DFT results

| crystal | symmetry | theory | bulk elastic modulus [GPa] |
|---|---|---|---|
| Au1 Nb1 Ti1 | P4/nmm, no. 129 | PBEsol | 167 |